We ran r²SCAN+rVV10 on Nb- and N-doped o-ZrO$_{2}$ (Pca2₁), Nb on 3.12% of cation sites and N on 1.56% of anion sites (relaxed lattice parameters and positions (zero stress), one Zr$_{31}$NbO$_{63}$N SQS, no configurational averaging) and found that its V per cation is 33.85 Å³ and its ⟨δ$_{polar}$⟩ of the anions from fluorite sites is 0.286 angstrom.
We ran r²SCAN+rVV10 on Hf$_{0.5}$Zr$_{0.5}$O$_{2}$:Ca (Pca2₁, 3.12% cation-site substitution, 1.56% of O sites vacant for charge balance) (-3% biaxially strained (111) film, disorder represented by a single Zr$_{16}$Hf$_{15}$CaO$_{63}$ SQS, concerted polarization flip via Pbcm as the oxygens pass between cations from one side of their plane to the other) and found that its transition-state cell volume normalised by the number of cation sites is 32.04 Å³ and its theoretical band-gap energy (at the transition state) is 3.78 eV.
We ran r²SCAN+rVV10 on tetragonal (P42/nmc) ZrO2 with Ti on 12.5% of the cation sites (stress-free, one quasi-random Zr28Ti4O64 cell) and found that its V per cation is 33.48 Å³.
We ran r²SCAN+rVV10 on ZrO$_{2}$:Nd (Pca2₁, 12.5% cation-site substitution, 3.12% of O sites vacant for charge balance) (relaxed lattice parameters and positions (zero stress), one Zr$_{28}$Nd$_{4}$O$_{62}$ SQS, no configurational averaging) (remark: the polar phase is strongly distorted) and found that its V per cation is 34.91 Å³ and its ⟨δ$_{polar}$⟩ of the anions from fluorite sites is 0.173 angstrom.
We ran r²SCAN+rVV10 on halite-type AlN with chromium replacing 4.17% of the host cations (relaxed lattice parameters and positions (zero stress), one Al$_{46}$Cr$_{2}$N$_{48}$ SQS, no configurational averaging) and found that its V per cation is 16.49 Å³ and its net spin magnetization per simulation cell (FM initial moments) is 6 μ_B.
When Gd-doped wurtzite GaN with Gd on 16.7% of cation sites (-1% biaxially strained (0001) film, disorder represented by a single Ga$_{40}$Gd$_{8}$N$_{48}$ SQS, concerted polarization flip through the flat-layered hexagonal structure) is calculated with r²SCAN+rVV10 (remark: 4f levels left out), the transition-state cell volume normalised by the number of cation sites is 24.67 Å³, the axial ratio c/a at the transition state is 1.649 and the theoretical band-gap energy (at the transition state) is 2.04 eV.
When t-phase ZrO$_{2}$ (space group P42/nmc) with 25 cation% Ge (relaxed lattice parameters and positions (zero stress), one Zr$_{24}$Ge$_{8}$O$_{64}$ SQS, no configurational averaging) is calculated with r²SCAN+rVV10 (remark: the tetragonal cell is distorted, and is tetragonal only on average), the V per cation is 33.18 Å³.
When Hf$_{0.5}$Zr$_{0.5}$O$_{2}$:Y (Pca2₁, 6.25% cation-site substitution, 1.56% of O sites vacant for charge balance) ((001) film, 0% biaxial strain, one Hf$_{15}$Zr$_{15}$Y$_{2}$O$_{63}$ SQS, lowest-barrier unconstrained switching path found, 32 f.u.) is calculated with r²SCAN+rVV10, the transition-state cell volume normalised by the number of cation sites is 33.96 Å³ and the theoretical band-gap energy (at the transition state) is 4.13 eV.